compound & symmetry & functional & result \\
\hline
Al₁₂Ba₂Pt₇ & P6̄, #174 & DFT-r2SCAN & resistivity times mean free path along worst axis 45.9 ×10⁻¹⁶ Ω m² \\
La2Ir4Ga3Ge & P-4m2 & DFT-r2SCAN & volume 18.9 Å³/atom \\
FeO₈P₂Tl & C2/m, #12 & r2SCAN+U & electron density of states mass 1.6 m_e; effective density of conduction states at 300 K 5.3e+19 per cm³; distance to the next conduction band of its spin 0.26 eV; hole mass 1.9 m_e; hole density of states mass 2.8 m_e; effective density of valence states at 300 K 1.2e+20 per cm³ \\
AuCLa₂Rh & P4/mmm, #123 & DFT-r2SCAN & electrons per atom (filled shells, Au 5d) 9.6; band centre from the Fermi level (filled shells, Au 5d) -4.78 eV; electrons per atom (filled shells, C 2p) 3.2; band centre from the Fermi level (filled shells, C 2p) -3.22 eV \\
Ag₂Au₄Zn₉ & P3̄m1, #164 & DFT-r2SCAN & resistivity times mean free path along worst axis 30.7 ×10⁻¹⁶ Ω m² \\
GeSiTa₄ & P4/mcc, #124 & DFT-r2SCAN & field gradient Vzz (Ta) 12.6 ×10²¹ V/m²; field gradient's asymmetry (Ta) 0.39; quadrupole coupling size (Ta) 963 MHz; highest NQR line (Ta) 203 MHz; field gradient Vzz (Ge) 12.1 ×10²¹ V/m²; field gradient's asymmetry (Ge) 0.00 \\
C₇H₁₁NO₄ & P2₁, #4 & r2SCAN+rVV10 & mean Bader charge (C) 0.54 e; mean Bader charge (H) 0.21 e; mean Bader charge (O) -1.21 e; mean Bader charge (N) -1.28 e \\
CuMnSe₂Tl & I4̄m2, #119 & DFT-r2SCAN & energy of formation -0.60 eV/atom \\